DFT results

## α-cristobalite SiO2(101) bearing 4.9 Si–H bonds per nm², one impact of a neutral 25 eV Ar atom, impinging along the normal, aimed 0.1 Å from the highest Si, with the line 0.68 Å from an H atom 1.3 Å over the top and 0.10 Å from an Si atom in the top level, surface at 0 K
r2SCAN molecular dynamics results
remark: the total energy wasn't well conserved; one trajectory, not a mean
greatest recoil energy of any of the slab's Si atoms: 8.08 eV
greatest recoil energy of any of the slab's O atoms: 4.09 eV
greatest recoil energy of any of the slab's H atoms: 1.66 eV